Simulation summary

When the (11-20) surface of Cd3Hg2S2Te3 (R3m) (4.4 Å film) is calculated with hybrid DFT (HSE06), the theoretical band gap is 2.43 eV. When the (010) surface of GeSi2O6 (C2/c) (11.1 Å film) is calculated with DFT-PBEsol, the theoretical band gap is 2.89 eV. When Sc2Al4As5Se (C2) is calculated with DFT-PBEsol, the theoretical band gap is 0.00 eV. We ran hybrid DFT (HSE06) on Hg3S2Se (Cc) and found that its theoretical band gap is 0.18 eV.